| crystal | case | method | remark | hole conductivity effective mass [mₑ] | plasma energy Ep without background dielectric screening [eV] |
|---|---|---|---|---|---|
| BP (F-43m) with C on 3.12% of the P sites (1.3×10²¹ cm⁻³) | periodic array of neutral dopants, at the undoped r2SCAN lattice, no spin-orbit coupling | LAK on r²SCAN geometries | the same calculation in HSE06 missed its lab check | 0.423 | 2.09 |